the aqueous cleavage of the Si-N bond of Si(NH2)2F-NHSiH3 (a cluster model of silicon nitride) by HF with H3PO4 (3 further explicit waters, etchant at 1 mol/L, its parts already together, associative path) was studied in LC-ωPBE-D3(BJ)/SMD//B3LYP-D4 (remark: this method missed its lab check), where its relative Gibbs energy of TS4 (2 H transfers, 25 °C, separated reactants taken as zero) equals -76.8 kJ mol⁻¹, its relative Gibbs energy of intermediate 4 (adduct, 25 °C, separated reactants taken as zero) equals -124.0 kJ mol⁻¹, its Gibbs free energy at 25 °C of the fifth transition structure (breaking Si–N bond) referenced to the infinitely separated reactants equals -79.1 kJ mol⁻¹ and its ΔG of the product complex vs. separated reactants (25 °C) equals -103.9 kJ mol⁻¹. Within r2SCAN+rVV10//rev-vdW-DF2, loss of one H from SiH₃OC(CH₃)(CHC(CH₃)(O))* to form SiH₂OC(CH₃)(CHC(CH₃)(O))* and H* on rhodium (111) (remark: the same calculation in rev-vdW-DF2 missed its lab check; the path may rise further; the barrier may be far too high, as the path may not begin at the reactant's lowest pose; it probably has a faster way to split; only an estimate, as no saddle converged; the slab's lower magnetic state isn't used; a reactant or product has no intact minimum; further bonds break past the saddle) is found to have an Ea,app (from the gas-phase reactant) of -1.08 eV.